crystal  space group  theory  mean distance from the Ge site to its 5 nearest neighbours [Å]
HfZrGe2O8  Pm  r2SCAN  1.843